{"compound": "WO3", "space_group": "P21/c", "system": "interstitial Al, in the growth that favours it most, with chemical potentials relative to the elements of -4.81 eV for Al", "method": "r2SCAN with HSE06 band edges + a hydrogenic model with r2SCAN's band mass", "remark": "a lower state may be missing; not checked against measurements", "formation energy E_f of the defect with charge +2 for a Fermi level at the top of the valence band [eV]": -3.71, "formation energy E_f of the defect with charge +1 for a Fermi level at the top of the valence band [eV]": -0.65, "formation energy E_f of the defect with charge 0 for a Fermi level at the top of the valence band [eV]": 2.44}
{"compound": "Al7 B1 N8", "space_group": "Cm", "system": "Mg at an interstitial site (Mg_{i}), ordered alloy, under the most favorable growth conditions for the defect, Δμ_Mg = 0 eV relative to the elemental phase", "method": "r2SCAN with HSE06 band edges", "remark": "a lower state may be missing; the guest may have taken a host atom's site; not checked against measurements", "formation energy E_f of the defect with charge +1 for a Fermi level at the top of the valence band [eV]": -0.40, "formation energy E_f of the defect with charge 0 for a Fermi level at the top of the valence band [eV]": 2.78}
{"compound": "cubic diamond (carbon)", "system": "substitutional Te (Te_{C}), optimal growth conditions for doping, Te at 0 eV and C at 0.12 eV on a chemical-potential scale where the pure elements are 0", "method": "r2SCAN with HSE06 band edges", "remark": "not converged with the cell's size; an unsure finite-size correction; not checked against measurements", "formation energy E_f of the defect with charge +2 for a Fermi level at the top of the valence band [eV]": 13.48, "formation energy with the Fermi level at midgap [eV]": 18.78}
{"compound": "rutile titanium(IV) oxide", "system": "Ni at an interstitial site (Ni_{i}), best-case growth conditions for incorporation, μ_Ni = 0 eV with the elemental standard state as zero", "method": "r2SCAN with HSE06 band edges", "remark": "a lower state may be missing; not converged with the cell's size; not checked against measurements", "formation energy E_f of the defect with charge +1 for a Fermi level at the top of the valence band [eV]": -0.87}
{"compound": "zinc-blende GaSb", "space_group": "F-43m", "system": "F on Sb's site, in the growth that favours it most, with chemical potentials relative to the elements of -3.93 eV for F and -0.42 eV for Sb", "method": "r2SCAN+rVV10 with HSE06 band edges", "remark": "an unsure finite-size correction; not checked against measurements", "formation energy E_f of the defect with charge 0 for a Fermi level at the top of the valence band [eV]": 2.52, "formation energy E_f of the defect with charge -2 for a Fermi level at the top of the valence band [eV]": 3.38, "formation energy E_f of the defect with charge -4 for a Fermi level at the top of the valence band [eV]": 5.63, "formation energy with the Fermi level at midgap [eV]": 2.50}
{"compound": "tetragonal OSn", "system": "rhenium atom occupying a tin lattice site, at the chemical-potential limit giving the lowest formation energy, Δμ(Re) = 0 eV, Δμ(Sn) = 0 eV (elemental references)", "method": "r2SCAN+rVV10 with HSE06 band edges", "remark": "an unsure finite-size correction; not checked against measurements", "formation energy E_f of the defect with charge +1 for a Fermi level at the top of the valence band [eV]": 3.65, "formation energy E_f of the defect with charge 0 for a Fermi level at the top of the valence band [eV]": 3.68, "formation energy E_f of the defect with charge -1 for a Fermi level at the top of the valence band [eV]": 4.76, "formation energy with the Fermi level at midgap [eV]": 3.68}
{"compound": "BN", "space_group": "F-43m", "system": "interstitial Zn, with the pure elements as reservoirs", "method": "HSE", "remark": "a lower state may be missing; the guest may have taken a host atom's site; not checked against measurements", "formation energy E_f of the defect with charge 0 for a Fermi level at the top of the valence band [eV]": 15.08}
{"compound": "beta-gallium sesquioxide", "space_group": "C2/m", "system": "Si at the Ga position (Si_{Ga}), at the 4i position with 4 O nearest neighbours, average bond length 1.85 Å, under the growth conditions giving the lowest formation energy, Δμ(Si) = -2.33 eV, Δμ(Ga) = -0.17 eV vs. the elemental references", "method": "r2SCAN with HSE06 band edges", "remark": "not checked against measurements", "formation energy E_f of the defect with charge +1 for a Fermi level at the top of the valence band [eV]": -3.21, "formation energy with the Fermi level at midgap [eV]": -1.11}